corundum-type In2O3, (0001) surface, film 12.1 angstroms in thickness; DFT-PBEsol; conduction band minimum below the vacuum level: 5.11 eV; vs experimental value: In2O3 (Ia-3): electron affinity = 4.5 eV
hexagonal ZnNiLa (P-62m, No. 189), (10-10) surface, film 6.3 angstroms in thickness; DFT-PBE; surface energy γ: 1.12 J/m^2